Task: estimate the r²SCAN ΔSCF result for a hydroxyl's O at interstitial H (charge -1; with two electrons trapped on metals) in amorphous In-Ga-Zn oxide (In:Ga:Zn = 3:1:2) (remark: a learned potential made the glass; without the cell's charged background, about 0.2 eV higher per unit of positive charge; most sites may ionize in a larger cell; some sites aren't minima in HSE06; some sites include a lasting rearrangement of the glass; most sites are probably less stable than at charge +1).
Answer: mean shift in O 1s core-electron binding energy (ΔCEBE) across 28 sites, measured from the oxygen average in the defect-free film 1.29 eV, Eb(O 1s, lowest of 28 sites) − Eb(O 1s, defect-free film mean) 0.42 eV, O 1s core-level binding energy shift relative to the O average in the defect-free film (maximum over 28 sites) 2.40 eV, O 1s XPS binding energy shift from the oxygen average of the defect-free film, mean of the 8 sites coordinated to 2 In and 1 Zn 1.38 eV, O 1s XPS binding energy shift from the oxygen average of the defect-free film, mean of the 5 sites coordinated to 1 In and 1 Ga 1.45 eV and average O 1s chemical shift for oxygen bonded to 1 In, 1 Ga and 1 Zn (3 sites, relative to the mean oxygen binding energy in the defect-free film) 1.92 eV

Q: What does HSE06 ΔSCF on r²SCAN geometries give for an O atom (neighbours Zn at 1.99 Å (which has 4 O), Zn at 2.07 Å (4 O), In at 2.10 Å (5 O), In at 2.11 Å (5 O)) in a-InZnO (In:Zn = 1:2) (melt-quench model no. 6, without defects) (remark: not checked against measurements; a learned potential made the glass)?
A: The O 1s core-level binding energy shift relative to the O average in the defect-free film is 0.29 eV.

Q: What does HSE06 ΔSCF on r²SCAN geometries give for an O atom (neighbours Zn at 1.90 Å (which has 4 O), In at 2.08 Å (5 O), In at 2.15 Å (6 O), In at 2.28 Å (6 O)) in amorphous mixed oxide of indium, gallium and zinc in the atomic proportions 2:1:3 (melt-quench model no. 3, without defects) (remark: not checked against measurements; a learned potential made the glass)?
A: The O 1s core-level binding energy shift relative to the O average in the defect-free film is -0.04 eV.

Q: What does LAK ΔSCF on r²SCAN geometries give for an O atom (neighbours Ga at 1.88 Å (which has 4 O), Ga at 1.96 Å (5 O), Ga at 2.02 Å (5 O); 2.61 Å from the defect) at an O vacancy (charge +2; the missing O was bonded to 1 In and 2 Ga; nearest metals In at 1.8 Å, Ga at 2.2 Å, Ga at 2.5 Å, In at 3.2 Å and Ga at 3.5 Å) in amorphous mixed oxide of indium, gallium and zinc in the atomic proportions 1:4:1 (remark: not checked against measurements; a learned potential made the glass; includes a lasting rearrangement of the glass; without the cell's charged background, about 0.2 eV higher per unit of positive charge)?
A: The O 1s core-level binding energy shift relative to the O average in the defect-free film is 0.08 eV.

Q: What does PBEsol ΔSCF on HSE06 geometries give for an O atom (bonded to 2 Hf at 2.07 to 2.32 Å and 2 Zr at 2.10 to 2.28 Å; 2.5 Å from the defect's centre; 5.4 Å into the orthorhombic Hf0.5Zr0.5O2 from the interface) at an O vacancy (charge 0; 4.5 Å into the orthorhombic Hf0.5Zr0.5O2 from the interface) in a stack of o-Hf0.5Zr0.5O2(100) on a-SiO2 (remark: atoms' shifts narrowly missed their lab check; one small model of the interface; the alloy is an ordered stand-in)?
A: The O 1s core-level binding-energy shift relative to the mean line inside the defect-free orthorhombic Hf0.5Zr0.5O2 is 0.20 eV, the initial-state contribution to the O 1s core-level shift, referenced to the mean line in defect-free orthorhombic Hf0.5Zr0.5O2 is 0.27 eV and the final-state binding-energy shift ΔE_final of O 1s w.r.t. the interior average of defect-free o-phase Hf0.5Zr0.5O2 is -0.07 eV.

Task: estimate the HSE06 ΔSCF on r²SCAN geometries result for an O atom (of a hydroxyl; neighbours Ga at 1.93 Å (which has 4 O), Zn at 2.07 Å (4 O), Zn at 2.31 Å (5 O); H at 0.969 Å; 0.97 Å from the defect) at interstitial H (charge +1; as a hydroxyl; nearest metals Ga at 2.5 Å, Zn at 2.6 Å, Zn at 2.9 Å, Zn at 2.9 Å and Zn at 3.0 Å) in amorphous Ga-Zn oxide (Ga:Zn = 1:5) (remark: a learned potential made the glass; without the cell's charged background, about 0.2 eV higher per unit of positive charge).
Answer: O 1s core-level binding energy shift relative to the O average in the defect-free film 2.30 eV

Q: What does LAK ΔSCF on r²SCAN geometries give for an O atom (of a hydroxyl; neighbours Zn at 2.06 Å (which has 4 O), In at 2.19 Å (6 O); H at 0.995 Å; 1.0 Å from the defect) at interstitial H (charge -1; as a hydroxyl; nearest metals Zn at 2.4 Å, In at 2.8 Å, In at 2.9 Å, In at 3.0 Å and In at 3.1 Å) in a-InZnO (In:Zn = 2:1) (remark: a learned potential made the glass; metals trap two of the electrons, and in HSE06 such forms are almost never as stable as charge +1; without the cell's charged background, about 0.2 eV higher per unit of positive charge)?
A: The O 1s core-level binding energy shift relative to the O average in the defect-free film is 1.28 eV.

Q: What does HSE06 ΔSCF give for an O atom (bonded to 2 Si at 1.61 to 1.62 Å with an angle of 152°; 3.0 Å from the defect's centre; 2.4 Å into the amorphous SiO2 from the Si0.75Ge0.25/SiO2 interface at the channel's upper face) at a Si dangling bond (backed by one Ge, one O and one Si) with added S (charge -1; 0.2 Å into the Si0.75Ge0.25 from the Si0.75Ge0.25/SiO2 interface at the channel's upper face) in a stack of HfO2/SiO2 gate stack on Si0.75Ge0.25(001) biaxially strained to Si (remark: atoms' shifts narrowly missed their lab check; one small model of the interface; the alloy is an ordered stand-in)?
A: The O 1s binding energy shift with respect to the average peak position within the amorphous SiO2 on top of the channel without the defect is -0.59 eV.